Calculated properties

* a free-standing (010) film of 8 cation layers cut from antipolar orthorhombic (Pbca) ZrO2, indexed on a 10.1 × 5.3 × 5.1 Å cell, bare: r²SCAN+rVV10 (remark: not checked against measurements) cation interlayer distance d_1,2, counted from the surface and averaged over the two sides of the slab 2.521 Å, cation interlayer distance d_2,3, counted from the surface and averaged over the two sides of the slab 2.643 Å, cation interlayer distance d_3,4, counted from the surface and averaged over the two sides of the slab 2.635 Å, cation interlayer distance d_4,5, counted from the surface and averaged over the two sides of the slab 2.629 Å
* hydroxylated α-Al2O3 substrate, (0001) face, bridging OH site density 15.3 nm⁻², reaction O-H* + O-Co(C5H5)* → (O)2Co* + CpH (later ligand exchange; following O-H* + CoCp2 → O-Co(C5H5)* + CpH; the grafted Co is bonded to one O and two OH of the surface), surface supercell of 1.37 nm²: ωB97M-V//r²SCAN+rVV10 (remark: not checked against measurements; its electronic state is in doubt; the initial surface has a lower form; the reference surface isn't in its lowest form; the surface rearranged as it relaxed) E_rxn to fully separated products 2.17 eV, reaction energy including product desorption, at the best site found 1.57 eV, ΔE_rxn (adsorbed products, before desorption) 0.87 eV
* polar orthorhombic (Pca21) ZrO2 with Ba on 3.12% of the cation sites and compensating vacancies on 1.56% of the O sites, (111) film at +1% biaxial strain, one quasi-random Zr31BaO63 cell, single domain, axis 1 the long one and 3 along the polarization as counted from fluorite: DFT-PBEsol (remark: not checked against measurements) 33 component of the piezoelectric stress tensor e -1.42 C/m², 31 component of the piezoelectric stress tensor e -1.80 C/m², 32 component of the piezoelectric stress tensor e -1.95 C/m², 15 component of the piezoelectric stress tensor e -0.34 C/m², 24 component of the piezoelectric stress tensor e 0.68 C/m²
* a 3-atom Pt cluster on Ta(110), lowest form found, unreacted with the surface: DFT-PBEsol (remark: the same calculation in r2SCAN+rVV10 missed its lab check) Eb = [n E_adatom/slab − E_cluster/slab − (n − 1) E_slab]/n -0.01 eV, ΔE for detaching one adatom to infinite separation on the surface 0.04 eV, formation energy per atom relative to the bulk metal -1.23 eV
* reaction Al(CH3)* → Al* + CH3* on Al-terminated Al3Ti(110): optB88-vdW//rev-vdW-DF2 (remark: this method puts whole depositions too far uphill) reaction energy E_rxn, non-interacting separate adsorbates 0.51 eV
* La- and Nb-codoped o-ZrO2 (Pca2₁), La at 6.25% and Nb at 6.25% of the cation sublattice, (001) layer strained biaxially by -2%, random alloy modelled by a single Zr28La2Nb2O64 SQS, no domain walls, long axis as 1 and polarization direction as 3, fluorite taken as the nonpolar reference: DFT-PBEsol (remark: not checked against measurements) d33,eff of a clamped film along the film normal -3.27 pm/V
* rutile GeO2 in P42/mnm, Mn-on-Ge substitution, charge-state-specific ground-state geometry: DFT-HSE06 (remark: the supercell may bias an open shell's anisotropy; not checked against measurements) lowest of the three principal elastic dipole components, charge -1, Fermi level pinned to the VBM (positive = lattice dilation) 3.2 eV, intermediate principal value of the force dipole tensor (elastic dipole, positive for dilation of the crystal) in the -1 charge state, EF at the valence band top 6.1 eV, elastic dipole tensor, max. principal value (q = -1, EF at VBM, > 0 for expansion) 15.4 eV
* SiO2(101) surface (α-cristobalite) bearing 4.9 OH/nm² as single silanols, reaction O-Hf(NEtMe)2(OH)* + H2O → O-Hf(NEtMe)(OH)2* + HNEtMe (co-reactant's ligand exchange; following O-H* + Hf(NEtMe)4 → O-Hf(NEtMe)3* + HNEtMe and then O-Hf(NEtMe)3* + H2O → O-Hf(NEtMe)2(OH)* + HNEtMe; the grafted Hf is bonded to one O and one OH of the surface), surface supercell of 1.63 nm²: r²SCAN+rVV10 R(H-N) in the transition-state geometry, new bond 1.41 Å, R(Hf-O) in the transition-state geometry, new bond 2.33 Å, TS bond length of the O–H bond that is cleaved 1.15 Å, TS bond length of the Hf–N bond that is cleaved 2.17 Å, lower-bound estimate of the transition structure's imaginary frequency 730 cm^-1